Compound, System, Theory, Remark, Thermochemical threshold energy at 0 K [eV]
Cl-atom loss on electron ionization of gaseous RhCl4 (products: RhCl3⁺ + Cl + 2 e⁻), -, CCSD(T)//ωB97X-D3(BJ), not checked against measurements; a ground state's spin is unsure, 11.92
gas-phase dissociative electron attachment e⁻ + As(OEt)3 → As(OEt)2⁻ + OEt, -, ωB97M-V//ωB97X-D3(BJ), not checked against measurements; a structure keeps a stray imaginary mode, 2.27
I-atom loss on electron ionization of gaseous CHFClI (products: CHFCl⁺ + I + 2 e⁻), -, r²SCAN-D4//ωB97X-D3(BJ), -, 10.46
reaction SnH(NH2)3(g) + e⁻ → SnH(NH2)2⁺(g) + NH2(g) + 2e⁻, -, B2GP-PLYP-D3(BJ)//ωB97X-D3(BJ), not checked against measurements, 9.72
F-atom loss on electron ionization of gaseous CHF2CF2CHF2 (products: CHF2CFCHF2⁺ + F + 2 e⁻), "parent molecule: 1,1,2,2,3,3-hexafluoropropane", r²SCAN-D4//ωB97X-D3(BJ), -, 14.33
the gas-phase dissociative ionization e⁻ + Ru(EtCp)Me → Ru(EtCp)⁺ + CH3 + 2 e⁻, -, ωB97M-V//ωB97X-D3(BJ), not checked against measurements, 8.49
I-atom loss on electron ionization of gaseous MoI2 (products: MoI⁺ + I + 2 e⁻), -, ωB97M-V//ωB97X-D3(BJ), "not checked against measurements; includes a large, rough spin-orbit shift", 10.31
dissociative ionization of gaseous AlH3(OH2) into AlH2(OH2) + H⁺ + 2 e⁻ by electron impact, -, CCSD(T)//ωB97X-D3(BJ), not checked against measurements, 17.33